Task: estimate the r2SCAN meta-GGA result for monoclinic Cd3ZnSe2Te2 (Cm, #8) (under uniaxial strain of -2% in the [001] direction).
Answer: effective mass of electrons 0.10 m_e

Q: What does revPBE+D3(BJ) give for rhombohedral Cs2O (R-3m, #166) (+1.5% shear, axes [0001] and [1-100]) (remark: doubtful: it relaxed to a cell whose proportions differ from the given one's by over 8%)?
A: The effective mass of electrons is 0.37 m_e.

Task: estimate the DFT (PBE) result for trigonal Pb2ZnS3 (P3m1, #156).
Answer: effective mass of electrons 0.56 m_e

Task: estimate the DFT-LDA result for rhombohedral Al2PAs (R3m, #160).
Answer: effective mass of electrons 0.32 m_e

Q: What does DFT (PBEsol) give for orthorhombic NaOH (Pbcm, #57)?
A: The effective mass of electrons is 0.43 m_e.

Task: estimate the DFT (PBE) result for rhombohedral MgZnO2 (R3m, #160) (at 2 GPa).
Answer: effective mass of electrons 0.24 m_e

Q: What does r2SCAN meta-GGA give for HgZn3S4 (P3m1) (-1.5% biaxial strain in the (0001) plane)?
A: The effective mass of electrons is 0.15 m_e.

Q: What does DFT-LDA give for wurtzite BP (P6_3mc, #186)?
A: The effective mass of electrons is 0.35 m_e.
In the lab, BP (zincblende, F-43m) shows an electron mass of 0.67 m_e (300 K).

Task: estimate the PBEsol+D3 result for Cd6S5Se (P3m1).
Answer: effective mass of electrons 0.10 m_e

Task: estimate the DFT (PBEsol) result for marcasite-type FeP2 (Pnnm) (+1.5% biaxial strain in the (001) plane).
Answer: effective mass of electrons 1.04 m_e

Q: What does revPBE+D3(BJ) give for monoclinic Mg5ZnO6 (C2/m, #12) ((010) biaxial strain, ε = +1.5%)?
A: The effective mass of electrons is 0.32 m_e.

Task: estimate the r2SCAN meta-GGA result for tetragonal ScYN2 (P4/mmm, #123) (remark: doubtful).
Answer: effective mass of electrons 0.23 m_e